First-principles data

Q: What does r2SCAN+rVV10 give for B2H6 adsorbed on dried amorphous SiO2, with strained, exposed Si and 1.4 free OH per nm² (1.45 nm² cell) (remark: one patch of a glass that a learned potential made; the slab has a lower form)?
A: The shortest H(molecule)–H(surface) distance is 2.00 Å and the Bader net charge of the adsorbate is 0.01 e.